Calculated properties

oxygen adsorbed on Ru(0001) after dosing 1 L O2 at 300 K by the mean of r²SCAN and BEEF-vdW => differential O adsorption energy at the final coverage -2.85 eV, average E_ads of O -2.84 eV